Calculated properties

GW (G0W0 from r²SCAN) run on B₄LaO₁₂Y₃ [R32] finished: calculated electronic band gap = 7.43 eV
HSE06 + spin-orbit coupling run on Sb₂Se₂Te [R3̄m] finished: undoped electrical conductivity over relaxation time along the a axis at 600 K = 0.047 ×10¹⁸ per Ω m s, undoped electrical conductivity over relaxation time along the a axis at 900 K = 0.55 ×10¹⁸ per Ω m s, conductivity-to-relaxation-time ratio (undoped, c direction, 300 K) = 1.8e-05 ×10¹⁸ per Ω m s, conductivity-to-relaxation-time ratio (undoped, c direction, 600 K) = 0.016 ×10¹⁸ per Ω m s, conductivity-to-relaxation-time ratio (undoped, c direction, 900 K) = 0.22 ×10¹⁸ per Ω m s
r2SCAN run on AcBa₂IrO₆ [C2/m], iridium-193 Mössbauer spectra finished: quadrupolar splitting for Ir = 3.95 mm/s, Vzz at the Ir nucleus = 25.6 ×10²¹ V/m², asymmetry parameter η of the Ir EFG tensor = 0.03
r²SCAN+rVV10 run on IrTa₂Te₆ [C2/m], iridium-193 Mössbauer spectra finished: quadrupolar splitting for Ir = -1.87 mm/s, Vzz at the Ir nucleus = -11.6 ×10²¹ V/m², asymmetry parameter η of the Ir EFG tensor = 0.50
r2SCAN run on P₄RuSi₄ [P1] finished: per-axis rms displacement of Ru atoms from equilibrium at 0 K = 0.030 angstrom, per-axis rms displacement of Si atoms from equilibrium at 0 K = 0.046 angstrom, per-axis rms displacement of P atoms from equilibrium at 0 K = 0.044 angstrom
r2SCAN run on Ca₃IrZn₂ [Pnma], iridium-193 Mössbauer spectra finished: quadrupolar splitting for Ir = 2.01 mm/s, Vzz at the Ir nucleus = 12.5 ×10²¹ V/m², asymmetry parameter η of the Ir EFG tensor = 0.50
r2SCAN run on GeScTi [I4/mmm] finished: mean-field ordering temperature = 429 K, Curie–Weiss temperature = 424 K, spin-wave stiffness coefficient = 302 meV Å², exchange stiffness = 3.5 pJ/m
r2SCAN run on FeMo₂Ti₈ [C2/m] finished: Curie temperature (Tc) = 238 K, mean-field ordering temperature = 307 K, Curie–Weiss temperature = 307 K